Computed values

Crystal	Space group	Case	Theory	Electronic DOS in a window of about ±0.4 eV centered on the Fermi energy [states/eV per atom]
Zr₆C₅O	C2/m, no. 12	-	TM	0.224
Au₁₂CuIn₃	Amm2, no. 38	neutral In monovacancy (site 2 of 2), periodic cell with 32 atoms	r²SCAN	0.303
NiCu₂Al	P4/mmm, no. 123	Ge-on-Al substitution, sublattice concentration 1/8	PBEsol	0.432
Pt₂B	P6₃/mmc, no. 194	Ti-on-Pt substitution, sublattice concentration 1/16	PBEsol	0.526
Hf₃Ge₂	P4/mbm, no. 127	Ta-on-Hf substitution (6-fold site), 8.33% Ta doping	PBEsol	0.605
CaYB2O6	R-3	Al substituting for B, 1 in 8	MVS	0.527
SrMg₄Zn	Pmma, no. 51	-	HLE17	0.500
Ta₄IrC₂	P2₁/m, no. 11	neutral Ta monovacancy (3-fold site), periodic cell with 28 atoms	HSE06	0.370
Sc3HfAl8	Cm	-	HSE12s	0.371
YIrGa	Pnma, no. 62	-	HSE06	0.463
cubic palladium diselenide	-	Sb-on-Pd substitution, sublattice concentration 1/8	AM05	0.546
tetragonal calcium disilicide	-	Hf-on-Ca substitution, sublattice concentration 1/10	r²SCAN	0.264